acid dissociation equilibrium [Fe(NH₃)₂(H₂O)₄]³⁺ ⇌ [Fe(NH₃)₂(OH)(H₂O)₃]²⁺ + H⁺ in water by PBE0-D3(BJ)/SMD//B3LYP-D4 with no outer waters and a literature proton hydration energy (remark: the same calculation in ωB97M-V/SMD missed its lab check; the method's mean absolute error on like measurements is 4.1 log units) → ionisation constant pKa at 25 °C -4.4
bcc Mo(111) with one adsorbed Cl atom per cell, 155 Å² surface cell by PBEsol + Boltzmann transport (remark: the same calculation in r2SCAN missed its lab check) → non-specularity 1 − p of electron scattering (0 if specular) 0.963, (ρ − ρ_bulk)·d per surface of a thick film 10.84 μΩ cm nm, diffuse-scattering cross-section of a single defect 1.2 Å², excess ρ·t over the clean surface for a normalized defect density of 1 nm⁻² 0.14 μΩ cm nm
the gas-phase dissociative ionization e⁻ + Mo(CO)3(NH3) → Mo(CO)2(NH3)⁺ + CO + 2 e⁻ by B2GP-PLYP-D3(BJ)//ωB97X-D3(BJ) (remark: not checked against measurements; a ground state's spin is unsure) → thermochemical onset at 0 K 9.33 eV
cubic Si(210) (space group Fd3̄m), 18.2 Å slab, with a stepped cut in a cell of 6.66 × 10.18 Å at 103°, for the Si atom 0.31 Å below the outermost atom by r2SCAN → QTAIM atomic charge 0.22 e, nearest-neighbour Si-Si distance 2.281 Å
hexagonal BN, Va_B-Hᵢ, at the measured lattice, charge 0, spin 1, about C2v symmetry, nucleus: B with 3 N at 1.40 to 1.45 Å, 1.4 Å from the atom with the most spin, mean of 2 alike, the lower in isotropic coupling's size of 2 such by r²SCAN on HSE06 geometries → e²qQ/h for ¹¹B 3.51 MHz, local spin population from Voronoi analysis -0.001 electrons
4H-CSi, Va_Si-Oᵢ, 4H polytype, charge -1, spin 1/2, on the hexagonal site of Si, about Cs symmetry, nucleus: C with 3 Si at 1.82 to 1.84 Å, with the most spin by HSE06 → ¹³C isotropic hyperfine parameter a_iso 121 MHz, dipolar ¹³C hyperfine coupling constant T (A∥ = a_iso + 2T) 61.6 MHz, local spin population from Voronoi analysis 0.677 electrons, l = 0 projected spin population in the atom's PAW sphere 0.029 electrons, p-projected spin magnetization within the atom's PAW sphere 0.349 electrons
surface reaction RuO₄_ads → RuO₃_ads + O_ads on Ru(101̄5) with 8.9 × 10¹⁴ cm⁻² of preadsorbed O, A = 1.35 nm² by optB88-vdW//rev-vdW-DF2 (remark: the same calculation in rev-vdW-DF2 missed its lab check on clean surfaces' barriers; the barrier may be too high, as the path starts above the reactants' lowest state; the layer rearranges into a higher form than its reference, and a lower one may exist; the search may have missed a lower arrangement of the layer; the saddle is mainly another motion than the bond's breaking) → E_a,app (from the gas-phase reactant) -3.11 eV, E_TS(covered) − E_TS(clean), both relative to the gas phase 3.34 eV
AlN(10-10), with one OH on each top Al and one H on each top N, after adsorbing 6.5 HF per nm², removal of one surface atom as AlF3(g), cell area 0.93 nm² by RPBE//r²SCAN+rVV10 (remark: not checked against measurements; a rebuilt layer, which a real surface needn't reach; an upper bound; the starting surface has a lower form) → energy required for removal at the least strongly held site found, any ligands being taken from the surface 2.38 eV
amorphous GaZnO_x (Ga/Zn = 5/1), Ga atom (bonded to 4 O at 1.82 to 1.86 Å) (the lower in coupling of 2 such), sample 2, generated by quenching, no defect introduced by HSE06 on r²SCAN geometries (remark: such values missed their lab check; a learned potential made the glass; the sign means little, as η is near 1) → ⁷¹Ga QCC (C_Q) -14.4 MHz
reaction SnCl₂(g) + e⁻ → SnCl⁺(g) + Cl(g) + 2e⁻ by B2GP-PLYP-D3(BJ)//ωB97X-D3(BJ) (remark: not checked against measurements) → thermochemical onset at 0 K 11.03 eV
WF₆ adsorbed on the bare (0001) facet of Ti, 0.84 intact molecules per nm² by r²SCAN+rVV10 (remark: partly dissociated, with a bond stretched by over 18%; the slab's magnetism is unchecked; the slab's magnetism is probably much exaggerated; at best metastable, as a reacted form is lower in r2SCAN+rVV10) → shortest F-Ti bond length between adsorbate and surface 2.21 Å, largest Δd(W-F) on adsorption 0.383 Å
WCl₆ adsorbed on the clean m-ZrO₂(1̄11) surface, 0.75 intact molecules per nm² by r²SCAN+rVV10 (remark: at best metastable, as a reacted form is lower in r2SCAN+rVV10; a bond of the surface opens) → net Bader charge of the adsorbate -0.35 e, adsorption-induced vacuum level shift 0.57 eV